Computed values

formula & space group & system & functional & remark & result \\
\hline
zinc-doped ZrO$_2$ in the polar Pca2_1 phase, Zn on 3.12% of cation sites with compensating V_O on 1.56% of O sites & - & fully relaxed, one Zr$_{31}$ZnO$_{63}$ SQS, uniform shift-across (SA) switching path through Pbcm, O passing through the cation planes & PBEsol & the same calculation in r2SCAN+rVV10 missed its lab check; real films switch at far lower fields & forward-switching intrinsic E$_c$, from the steepest gradient of the energy–polarization path 14.0 MV/cm; intrinsic switching field from the maximum slope of the energy path, backward 14.0 MV/cm \\
InAl7N8 & Cm & Ca on In's site, an ordered alloy & DD-RSH-CAM & a lower state may be missing; this method missed its lab check on levels & E$_{ZPL}$ (electron capture, initial charge 0) 3.45 eV; relaxation energy for electron capture in charge state 0 0.84 eV; average phonon energy for electron capture in charge state 0 71 meV; lower bound on the Huang–Rhys factor S for electron capture in charge state 0 11.8; classical NMP barrier (e⁻ capture, initial charge state 0) 2.05 eV; peak photon energy emitted if electron capture by the 0 charge state is radiative 2.62 eV \\